crystal & space group & system & theory & remark & result \\
\hline
Mo-substitutional Os in freestanding ML 2H-MoTe$_{2}$ & - & - & rev-vdW-DF2 & not checked against measurements & E$_{f}$(q = 0), μ_Os = μ(hcp Os), μ_Mo = μ(bcc Mo) 1.87 eV \\
gaseous IrCl(NH2) & - & name: amidochloroiridium & ωB97M-V//ωB97X-D3(BJ) & not checked against measurements; a ground state's spin is unsure; spin-contaminated & VEA 1.80 eV \\
a-In–Ga–Zn–O with cation ratio In:Ga:Zn = 10:1:1 & - & O atom (bonded to 4 In; 3.55 Å from the defect) at an O vacancy holding one H (charge -1; as H on metal; the missing O was bonded to 3 In; nearest metals Ga at 1.6 Å, In at 2.1 Å, In at 2.1 Å, In at 2.2 Å and In at 3.9 Å) & DFT (r2SCAN) & not checked against measurements; a learned potential made the glass; it may ionize in a larger cell; metals trap two of the electrons, and in HSE06 such forms are almost never as stable as charge +1; without the cell's charged background, about 0.2 eV higher per unit of positive charge; with the core hole its sign may differ & O 1s binding energy shift in the initial-state approximation, relative to the O mean in the pristine film 0.20 eV; initial-state contribution to the O 1s binding energy shift, referenced to the same atom with no defect present 0.03 eV \\
amorphous In-Zn mixed oxide with a molar In-to-Zn ratio of 1:2 & - & O atom (of those within 4 Å) whose 1s level changes most at an O vacancy holding one H (charge -1; with two electrons trapped on metals) & HSE06 ΔSCF on r2SCAN geometries & not checked against measurements; a learned potential made the glass; without the cell's charged background, about 0.2 eV higher per unit of positive charge; most sites may ionize in a larger cell; most sites are probably less stable than at charge +1 & mean O 1s core-level binding-energy shift over 4 sites (relative to the O mean in the defect-free film) -0.10 eV; O 1s core-level binding energy shift relative to the O average in the defect-free film (minimum over 4 sites) -1.13 eV; O 1s binding energy minus its mean over O atoms in the defect-free film, highest of 4 sites 0.37 eV \\
SiO$_{2}$(101) (α-cristobalite, 4.9 F/nm²) & - & etch step (*O)2SiF2 + HF(g) + HF(g) → (*O)SiF3 + *OH + HF(g) (HF breaking the Si-O back bond, with a second HF as the proton's relay; once the site has reacted with 1 HF), cell area 1.63 nm² & HSE06-D3(BJ)//r2SCAN+rVV10 with a CCSD(T) cluster correction & r2SCAN+rVV10 missed its lab check on barriers & intrinsic activation barrier (referenced to the adsorbed reactants) 1.12 eV; ΔE‡ measured from the separated reactants 0.62 eV; activation energy of the reverse reaction starting from the adsorbed products 0.96 eV \\
silyl-transfer reaction NbCl$_{5}$ + SiH$_{2}$Cl$_{2}$ → Nb(SiHCl$_{2}$)Cl$_{4}$ + HCl in the gas phase & - & - & ωB97X-D3(BJ) & - & change in entropy from reactants to products at 298 K and 1 bar -8.7 J/(mol K); zero-point vibrational energy contribution to the heat of reaction -4.9 kJ mol⁻¹ \\
shandite-type Ni3Sn2S2 & R-3m & r2SCAN structure & LAK + Boltzmann transport with a constant mean free path & not checked against measurements & Δρ$_{⊥}$/ρ$_{0}$ (orbital, averaged over three axes, Bλ = 100 T·nm) 1.5 %; Δρ$_{⊥}$/ρ$_{0}$ (orbital, averaged over three axes, Bλ = 1000 T·nm) 44 %; longitudinal Lorentz-force magnetoresistance Δρ/ρ$_{0}$ (three-axis mean, B × mean free path = 100 T nm) 1.3 %; longitudinal Lorentz-force magnetoresistance Δρ/ρ$_{0}$ (three-axis mean, B × mean free path = 1000 T nm) 23 % \\
KSn$_{2}$ & P6$_{3}$/mmc & at the r2SCAN equilibrium geometry & r2SCAN + SOC + Boltzmann transport with a constant mean free path & the same calculation in r2SCAN missed its lab check & ordinary low-field Hall coefficient R$_{H}$ for B ∥ a at 295 K (negative for electrons) -0.173 ×10⁻¹⁰ m³/C; ordinary Hall coefficient R$_{0}$ in the low-field limit (T = 295 K, H ∥ c, negative for electrons) -4.11 ×10⁻¹⁰ m³/C; orientation-averaged normal Hall coefficient at 295 K (low field, negative for n-type conduction) -1.48 ×10⁻¹⁰ m³/C \\
gas-phase dissociative electron attachment e⁻ + HfF2(NMe2) → HfF(NMe2)⁻ + F & - & - & B2GP-PLYP-D3(BJ)//ωB97X-D3(BJ) & not checked against measurements & minimum energy thermochemically required for the reaction at 0 K 6.42 eV \\
electron-impact dissociative attachment of GaO$_{2}$ gas forming GaO and O⁻ & - & - & CCSD(T)//ωB97X-D3(BJ) & not checked against measurements & minimum energy thermochemically required for the reaction at 0 K 1.68 eV \\
*CH$_{3}$C(CH$_{2}$)N → *CH$_{3}$CN + *CH$_{2}$ on the Si-terminated (111) facet of CoSi$_{2}$ & - & - & harmonic transition-state theory on RPBE//rev-vdW-DF2 & - & log10 of the forward rate constant in s⁻¹ at 200 °C -4.5; log10 of the forward rate constant in s⁻¹ at 300 °C -1.4; log10 of the forward rate constant in s⁻¹ at 400 °C 0.7; log₁₀(k_−1/s⁻¹), reverse step, per site with θ = 1 for each reacting adsorbate, T = 300 °C 4.9 \\
pristine C54 TiSi$_{2}$(001) & - & C atom (in C3H9Si; bonded to 3 H and Si; one of 2 alike) of reacted SiHMe3 (split into C3H9Si (on Si and Ti) and H (on Si and Ti)), adsorbed at an areal density of 0.64/nm² & RPBE ΔSCF on r2SCAN+rVV10 geometries & not checked against measurements; the thin slab distorts; the surface is metastable, as it has a lower form; other products may be lower & core-level C 1s binding-energy shift (relative to C bonded to 3 H and Si in gaseous SiHMe3, after adding the adsorbate-free surface's work function) -1.78 eV \\
gaseous MoO2Br2 & - & name: dibromodioxomolybdenum & ωB97X-D3(BJ) & - & zero-point energy 0.241 eV; lowest harmonic frequency 81 cm-1; highest harmonic frequency ω$_{max}$ 1109 cm-1 \\
shorted ferroelectric capacitor with P4mm PbTiO$_{3}$(001) meeting the terminal Co plane of CoAl(001) at both interfaces & - & 17 cation-containing layers, PbO facing the electrodes, CoAl of CsCl type strained into registry with the film, atomically abrupt, monodomain & r2SCAN+rVV10 & this method missed its lab check; sensitive to spin; carriers spilled into the film in r2SCAN+rVV10, so barriers and fields reflect a pinned band edge, not the interface; includes any change in the interface's bonding & ΔΦ$_{B}$ for electrons (P away from electrode − P toward electrode) 0.79 eV; electron barrier change ΔΦ$_{n}$ upon switching, scaled to the thick-film limit (polarization away from the electrode minus toward it) 0.89 eV; effective screening length λ 0.043 Å \\
reaction SiIN(CH3)2* → SiN(CH3)2* + I* on Si-terminated ZrSi2(021) (axes c < a < b) & - & - & r2SCAN+rVV10//rev-vdW-DF2 & not checked against measurements & surface reaction energy ΔE, each adsorbate in its own cell -0.98 eV \\
C & Fd$\bar{3}$m & sheared along [110] on (001), cell otherwise free to relax & DFT (r2SCAN) & past the first instability in r2SCAN & Cauchy shear stress τ under 21% shear deformation 93.7 GPa; Cauchy shear stress τ under 21.5% shear deformation 93.4 GPa; Cauchy shear stress τ under 21.9% shear deformation 91.9 GPa; Cauchy shear stress τ under 22.3% shear deformation 91.7 GPa \\